DFT results

hexagonal KLaO₂ (potassium lanthanum oxide) (space group P6₃/mmc), on the lattice of KYO2
functional: mBJ
theoretical Eg (direct): 4.873 eV

orthorhombic V₂MoO₈ (vanadium molybdenum oxide) (space group Cmm2)
functional: B3LYP
theoretical Eg (direct): 2.846 eV